Computed values

We ran r2SCAN meta-GGA on gadolinium-155 Mössbauer spectra of PtRu2Mg3Y2Gd (space group No. 38) and found that its isomer shift against a source in SmPd3 (Gd) is 0.13 mm/s, its quadrupole coupling (Gd) is 1.51 mm/s, its field gradient Vzz (Gd) is 3.43 ×10²¹ V/m² and its field gradient's asymmetry (Gd) is 0.04.